{"formula": "H-covered Si(100)-(2×1) at 1 ML (one H per dimer atom)", "case": "reaction Si-H* + Si2Cl6 → Si-Si(SiCl3)Cl2* + HCl (ligand exchange on a hydrogen-ended surface; SiCl3 = trichlorosilyl), surface cell area 1.18 nm²", "xc": "transition-state theory on ωB97M-V//r²SCAN+rVV10 with a CCSD(T) cluster correction", "remark": "not checked against measurements", "common logarithm of the rate constant in s⁻¹ for the adsorbed reactant to cross the barrier at 300 °C": -5.2, "common logarithm of the rate constant in s⁻¹ for the adsorbed reactant to cross the barrier at 400 °C": -2.4}